| Formula | System | Theory | Remark | Result |
|---|---|---|---|---|
| H-covered Si(001)-2×1 with unrebonded SB steps | reaction SiHCl(g) + H* → SiH2Cl* (insertion in a surface bond) at a surface Si atom at a step's edge, 4.73 nm² cell | transition-state theory on rev-vdW-DF2//r2SCAN+rVV10 | not checked against measurements | log10 of the reaction rate per free site in s⁻¹ from the gas at 1 Torr and 400 °C 4.3; log10 of the reaction rate per free site in s⁻¹ from the gas at 1 Torr and 600 °C 3.7; log10 of the reaction rate per free site in s⁻¹ from the gas at 1 Torr and 800 °C 3.3; log10 of the reaction rate per free site in s⁻¹ from the gas at 1 Torr and 1000 °C 3.1; log10(k/s⁻¹) from the adsorbed state at 400 °C 10.9; log10(k/s⁻¹) from the adsorbed state at 600 °C 11.3 |
| SiO2(101) surface (α-cristobalite) bearing 4.9 OH/nm² as single silanols | reaction O-TaCl4* + Si2H6 → O-TaHCl3* + SiH2(SiH3)Cl (ligand swap with a co-reactant; following O-H* + TaCl5 → O-TaCl4* + HCl; the grafted Ta is bonded to one O and one OH of the surface), periodic surface cell, 1.63 nm² | transition-state theory on HSE06-D3(BJ)//r2SCAN+rVV10 | not checked against measurements | log10 of the reaction rate per free site in s⁻¹ from the gas at 1 Torr and 100 °C -4.6; log10 of the reaction rate per free site in s⁻¹ from the gas at 1 Torr and 200 °C -3.3; log10 of the reaction rate per free site in s⁻¹ from the gas at 1 Torr and 300 °C -2.4; log10 of the reaction rate per free site in s⁻¹ from the gas at 1 Torr and 400 °C -1.7; log10(k/s⁻¹) from the adsorbed state at 100 °C -1.9; log10(k/s⁻¹) from the adsorbed state at 200 °C 1.0 |